Simulation summary

Within r2SCAN, hexagonal PdAg (space group P-6m2, #187) is found to have a free-carrier plasma frequency of 6.43 eV, an RMS Fermi velocity of 6.99 ×10⁵ m/s, a product of resistivity and mean free path of 9.32 ×10⁻¹⁶ Ω m², a lowest Drude plasma frequency of 6.05 eV, a maximum plasma energy ħω_p of 6.61 eV and an electrical resistivity times electron mean free path (ρ·λ) for transport along the best axis of 8.09 ×10⁻¹⁶ Ω m².

Within r²SCAN+U, cubic Ba4Ta3VO12 (space group Im-3m, #229) is found to have a V_zz(Ba) of -2.32 ×10²¹ V/m², a quadrupole asymmetry parameter for barium of 0.00, a magnitude of C_Q(Ba) of 13.2 MHz, a highest-frequency Ba NQR line of 6.61 MHz, a V_zz(Ta) of -30.3 ×10²¹ V/m² and a quadrupole asymmetry parameter for tantalum of 0.00.

Within r2SCAN, orthorhombic Mg2Rh2In (space group Immm, #71) is found to have an absorption cross section per particle volume (C_abs/V) for a small sphere immersed in water, 400 to 700 nm of 20 μm²/μm³ and an absorption cross section per particle volume (C_abs/V) for a small sphere immersed in water, 700 to 1350 nm of 5.5 μm²/μm³.

rhombohedral VRh4Zn3 (space group R-3m, #166) was studied in r2SCAN, where its average interband ε₂ between 800 and 2500 nm equals 34.

C3H13CaO11P (space group P21) was studied in r²SCAN+rVV10, where its calculated minimum direct band gap equals 5.57 eV.

Within r2SCAN, rhombohedral Y3Sc5S8 (space group R-3m, #166) is found to have an ε_2 at 3 eV excluding the intraband (Drude) term of 1.2 and an ε_2 at 5 eV excluding the intraband (Drude) term of 4.3.

Within r2SCAN, orthorhombic Ru6ZnAl5 (space group Immm, #71) is found to have a bulk modulus of 219 GPa.

monoclinic Cs4ZrO4 (space group P21/c, #14) was studied in r²SCAN+rVV10, where its V_zz(Zr) equals -4.03 ×10²¹ V/m², its quadrupole asymmetry parameter for zirconium equals 0.92, its magnitude of C_Q(Zr) equals 17.2 MHz and its highest-frequency Zr NQR line equals 4.60 MHz.

Within r2SCAN, orthorhombic Zr4N (space group Cmce, #64) is found to have a d_NN(Zr–N) of 2.24 Å.

Within r2SCAN, orthorhombic Zr7Ir2Te2 (space group Imm2, #44) is found to have a mean Bader charge on zirconium atoms of 1.24 e, a mean Bader charge on iridium atoms of -2.84 e and a mean Bader charge on tellurium atoms of -1.51 e.

Within HSE06, orthorhombic BaGaN (space group Pmma, #51) is found to have a calculated band gap of 0.00 eV.

Within r2SCAN, Gd2Ni12P7 (space group P-6) is found to have a Gd 5d orbital occupancy per atom of 2.6, an occupied Gd 5d band centre relative to E_F of -3.67 eV, a Gd 4f orbital occupancy per atom of 7.1, an occupied Gd 4f band centre relative to E_F of -4.90 eV, a Ni 3d orbital occupancy per atom of 8.8 and an occupied Ni 3d band centre relative to E_F of -2.43 eV.